Calculated properties

According to SevenNet-l3i5 (machine-learned potential), Al₂NiTa (No. 123) has a volume per atom of 15 Å³/atom.
According to HSE06 hybrid DFT, In₂AuNiPd (No. 156) has a volume per atom of 18 Å³/atom.
At the DFT (PBEsol) level, Al₆Cu₃Rh (No. 156) shows a volume per atom of 15 Å³/atom.
At the r2SCAN meta-GGA level, RbLi2F3 (I4/mmm) shows a volume per atom of 12 Å³/atom.
At the PET-OMat-S (machine-learned potential) level, NiFe₂ (No. 62) shows a volume per atom of 11 Å³/atom.
According to MACE-MPA-0 (machine-learned potential), Ti₄CO₅ (No. 12) has a volume per atom of 11 Å³/atom.
At the r²SCAN+D3(BJ) level, YInSe3 (R3m) shows a volume per atom of 29 Å³/atom.
According to HISS, YCaAsS (No. 160) has a volume per atom of 24 Å³/atom.